GGA-PBEsol predicts that Sn-doped tetragonal HfO2 (P42/nmc) with 12.5% of the cation sites substituted (no applied stress, one SQS realization with cell contents Hf28Sn4O64) (remark: not checked against measurements; the tetragonal cell is distorted, and is tetragonal only on average) has a shortest cell edge in the pseudocubic setting of 5.059 angstrom, a middle pseudocubic lattice parameter of 5.067 angstrom and a long-axis lattice parameter of the pseudocubic cell of 5.218 angstrom. LDA gives tetragonal (P42/nmc) HfO2 with La on 12.5% of the cation sites and W on 6.25% of the cation sites (stress-free, one quasi-random Hf26La4W2O64 cell) (remark: not checked against measurements; the tetragonal cell is distorted, and is tetragonal only on average) a shortest cell edge in the pseudocubic setting of 5.077 angstrom, a middle pseudocubic lattice parameter of 5.101 angstrom and a long-axis lattice parameter of the pseudocubic cell of 5.209 angstrom. r²SCAN gives tetragonal P42/nmc ZrO2 with Ni substituting 6.25% of the cation sites and charge-compensating vacancies on 3.12% of the O sites (no applied stress, one SQS realization with cell contents Zr30Ni2O62) (remark: not checked against measurements) a shortest cell edge in the pseudocubic setting of 5.084 angstrom, a middle pseudocubic lattice parameter of 5.092 angstrom and a long-axis lattice parameter of the pseudocubic cell of 5.186 angstrom. LDA predicts that Hf0.5Zr0.5O2:Ge (6.25 cat%) in the monoclinic P21/c phase (film constrained in plane to the (111) net of the polar phase, biaxially strained by +1%, own lowest-energy orientation, alloy modeled by one Hf15Zr15Ge2O64 SQS) (remark: not checked against measurements; the monoclinic phase is strongly distorted) has a shortest cell edge in the pseudocubic setting of 5.025 angstrom, a middle pseudocubic lattice parameter of 5.126 angstrom and a long-axis lattice parameter of the pseudocubic cell of 5.349 angstrom. LDA predicts that Ce-doped polar orthorhombic ZrO2 (Pca2₁) with Ce on 6.25% of cation sites (film constrained in plane to the (111) net of the polar phase, biaxially strained by -3%, own lowest-energy orientation, alloy modeled by one Zr30Ce2O64 SQS) (remark: not checked against measurements) has a shortest cell edge in the pseudocubic setting of 5.005 angstrom, a middle pseudocubic lattice parameter of 5.022 angstrom and a long-axis lattice parameter of the pseudocubic cell of 5.155 angstrom. HSE predicts that Pr-doped monoclinic HfO2 (P21/c) with Pr on 12.5% of cation sites and charge-compensating vacancies on 3.12% of O sites (no applied stress, one SQS realization with cell contents Hf28Pr4O62) (remark: not checked against measurements) has a shortest cell edge in the pseudocubic setting of 5.197 angstrom, a middle pseudocubic lattice parameter of 5.228 angstrom and a long-axis lattice parameter of the pseudocubic cell of 5.351 angstrom. LDA gives antipolar orthorhombic Pbca ZrO2 with a magnesium cation fraction of 3.12% and a compensating oxygen-vacancy concentration of 1.56% of O sites (film constrained in plane to the (001) net of the polar phase, biaxially strained by +2%, own lowest-energy orientation, alloy modeled by one Zr31MgO63 SQS) (remark: not checked against measurements) a shortest cell edge in the pseudocubic setting of 4.907 angstrom, a middle pseudocubic lattice parameter of 5.115 angstrom and a long-axis lattice parameter of the pseudocubic cell of 5.307 angstrom. GGA-PBEsol predicts that monoclinic (P21/c) Hf0.5Zr0.5O2 with La on 12.5% of the cation sites and compensating vacancies on 3.12% of the O sites (stress-free, one quasi-random Hf14Zr14La4O62 cell) (remark: not checked against measurements) has a shortest cell edge in the pseudocubic setting of 5.193 angstrom, a middle pseudocubic lattice parameter of 5.243 angstrom and a long-axis lattice parameter of the pseudocubic cell of 5.336 angstrom. GGA-PBEsol gives Si-doped tetragonal Hf0.5Zr0.5O2 (P42/nmc) with 6.25% of the cation sites substituted (film constrained in plane to the (111) net of the polar phase, biaxially strained by +3%, own lowest-energy orientation, alloy modeled by one Hf15Zr15Si2O64 SQS) (remark: not checked against measurements; the tetragonal cell is distorted, and is tetragonal only on average) a shortest cell edge in the pseudocubic setting of 5.062 angstrom, a middle pseudocubic lattice parameter of 5.154 angstrom and a long-axis lattice parameter of the pseudocubic cell of 5.220 angstrom. GGA-PBEsol gives tetragonal (P42/nmc) HfO2 with Y on 6.25% of the cation sites, compensating vacancies on 1.56% of the O sites and uncompensated vacancies on 1.56% of the O sites (stress-free, one quasi-random Hf30Y2O62 cell) (remark: not checked against measurements; the tetragonal cell is distorted, and is tetragonal only on average) a shortest cell edge in the pseudocubic setting of 5.072 angstrom, a middle pseudocubic lattice parameter of 5.075 angstrom and a long-axis lattice parameter of the pseudocubic cell of 5.152 angstrom. r²SCAN gives tetragonal P42/nmc Hf0.5Zr0.5O2 with Y substituting 6.25% of the cation sites and charge-compensating vacancies on 1.56% of the O sites (film constrained in plane to the (111) net of the polar phase, biaxially strained by +2%, own lowest-energy orientation, alloy modeled by one Hf15Zr15Y2O63 SQS) (remark: not checked against measurements; the tetragonal cell is distorted, and is tetragonal only on average) a shortest cell edge in the pseudocubic setting of 5.118 angstrom, a middle pseudocubic lattice parameter of 5.139 angstrom and a long-axis lattice parameter of the pseudocubic cell of 5.245 angstrom. LDA gives m-Hf0.5Zr0.5O2 (space group P21/c) with substitutional Al at 12.5% of cation sites and F at 6.25% of anion sites (no applied stress, one SQS realization with cell contents Hf14Zr14Al4O60F4) (remark: not checked against measurements) a shortest cell edge in the pseudocubic setting of 5.032 angstrom, a middle pseudocubic lattice parameter of 5.080 angstrom and a long-axis lattice parameter of the pseudocubic cell of 5.263 angstrom. GGA-PBEsol gives ZrO2:Ti (6.25 cat%) in the monoclinic P21/c phase (film constrained in plane to the (111) net of the polar phase, biaxially strained by +3%, own lowest-energy orientation, alloy modeled by one Zr30Ti2O64 SQS) (remark: not checked against measurements) a shortest cell edge in the pseudocubic setting of 4.964 angstrom, a middle pseudocubic lattice parameter of 5.139 angstrom and a long-axis lattice parameter of the pseudocubic cell of 5.333 angstrom. GGA-PBEsol gives antipolar orthorhombic Pbca HfO2 with a strontium cation fraction of 3.12% and a compensating oxygen-vacancy concentration of 1.56% of O sites (film constrained in plane to the (111) net of the polar phase, biaxially strained by -2%, own lowest-energy orientation, alloy modeled by one Hf31SrO63 SQS) (remark: not checked against measurements) a shortest cell edge in the pseudocubic setting of 4.969 angstrom, a middle pseudocubic lattice parameter of 5.039 angstrom and a long-axis lattice parameter of the pseudocubic cell of 5.194 angstrom. LDA gives polar orthorhombic (Pca21) HfO2 with Si on 6.25% of the cation sites (clamped to the polar phase's (001) plane at -2% biaxial strain, in its own lowest orientation, one quasi-random Hf30Si2O64 cell) (remark: not checked against measurements) a shortest cell edge in the pseudocubic setting of 4.849 angstrom, a middle pseudocubic lattice parameter of 5.043 angstrom and a long-axis lattice parameter of the pseudocubic cell of 5.103 angstrom. r²SCAN predicts that tetragonal (P42/nmc) Hf0.5Zr0.5O2 with Y on 6.25% of the cation sites, Ti on 3.12% of the cation sites and compensating vacancies on 1.56% of the O sites (stress-free, one quasi-random Zr15Hf14Y2TiO63 cell) (remark: not checked against measurements) has a shortest cell edge in the pseudocubic setting of 5.092 angstrom, a middle pseudocubic lattice parameter of 5.092 angstrom and a long-axis lattice parameter of the pseudocubic cell of 5.184 angstrom. r2SCAN+rVV10 predicts that Pbca ZrO2 with 3.12% Si cation-site substitution and 1.56% uncompensated O-site vacancies (no applied stress, one SQS realization with cell contents Zr31SiO63) (remark: not checked against measurements) has a shortest cell edge in the pseudocubic setting of 5.026 angstrom, a middle pseudocubic lattice parameter of 5.094 angstrom and a long-axis lattice parameter of the pseudocubic cell of 5.265 angstrom. r2SCAN+rVV10 predicts that tetragonal HfO2 in P42/nmc with Y at 3.12% and Gd at 3.12% of the cation sites and O vacancies at 1.56% of the O sites for charge neutrality (no applied stress, one SQS realization with cell contents Hf30YGdO63) (remark: not checked against measurements) has a shortest cell edge in the pseudocubic setting of 5.068 angstrom, a middle pseudocubic lattice parameter of 5.076 angstrom and a long-axis lattice parameter of the pseudocubic cell of 5.156 angstrom. r²SCAN predicts that tetragonal P42/nmc Hf0.5Zr0.5O2 with Be substituting 9.38% of the cation sites and charge-compensating vacancies on 4.69% of the O sites (no applied stress, one SQS realization with cell contents Zr15Hf14Be3O61) (remark: not checked against measurements) has a shortest cell edge in the pseudocubic setting of 5.055 angstrom, a middle pseudocubic lattice parameter of 5.068 angstrom and a long-axis lattice parameter of the pseudocubic cell of 5.176 angstrom. r2SCAN+rVV10 gives nonpolar orthorhombic Pbcn Hf0.5Zr0.5O2 co-doped with 6.25% V on the cation sublattice and 3.12% N on the anion sublattice (no applied stress, one SQS realization with cell contents Hf15Zr15V2O62N2) (remark: not checked against measurements) a shortest cell edge in the pseudocubic setting of 4.938 angstrom, a middle pseudocubic lattice parameter of 5.164 angstrom and a long-axis lattice parameter of the pseudocubic cell of 5.657 angstrom. LDA predicts that tetragonal P42/nmc HfO2 with Gd substituting 6.25% of the cation sites and charge-compensating vacancies on 1.56% of the O sites (film constrained in plane to the (111) net of the polar phase, biaxially strained by +3%, own lowest-energy orientation, alloy modeled by one Hf30Gd2O63 SQS) (remark: not checked against measurements; the tetragonal cell is distorted, and is tetragonal only on average) has a shortest cell edge in the pseudocubic setting of 5.073 angstrom, a middle pseudocubic lattice parameter of 5.083 angstrom and a long-axis lattice parameter of the pseudocubic cell of 5.171 angstrom. r2SCAN+rVV10 gives antipolar orthorhombic (Pbca) ZrO2 with Ge on 12.5% of the cation sites, with the dopants filling adjacent cation planes in turn, normal to the polar phase's c axis (no applied stress or strain, modeled with a Zr28Ge4O64 cell) (remark: not checked against measurements) a shortest cell edge in the pseudocubic setting of 5.016 angstrom, a middle pseudocubic lattice parameter of 5.021 angstrom and a long-axis lattice parameter of the pseudocubic cell of 5.238 angstrom. r²SCAN predicts that tetragonal P42/nmc HfO2 with Ba substituting 3.12% of the cation sites and charge-compensating vacancies on 1.56% of the O sites (film constrained in plane to the (111) net of the polar phase, biaxially strained by +1%, own lowest-energy orientation, alloy modeled by one Hf31BaO63 SQS) (remark: not checked against measurements; the tetragonal cell is distorted, and is tetragonal only on average) has a shortest cell edge in the pseudocubic setting of 5.127 angstrom, a middle pseudocubic lattice parameter of 5.132 angstrom and a long-axis lattice parameter of the pseudocubic cell of 5.143 angstrom. r2SCAN+rVV10 predicts that tetragonal P42/nmc ZrO2 with Ga substituting 6.25% of the cation sites and charge-compensating vacancies on 1.56% of the O sites (film constrained in plane to the (111) net of the polar phase, biaxially strained by -2%, own lowest-energy orientation, alloy modeled by one Zr30Ga2O63 SQS) (remark: not checked against measurements) has a shortest cell edge in the pseudocubic setting of 5.057 angstrom, a middle pseudocubic lattice parameter of 5.066 angstrom and a long-axis lattice parameter of the pseudocubic cell of 5.209 angstrom.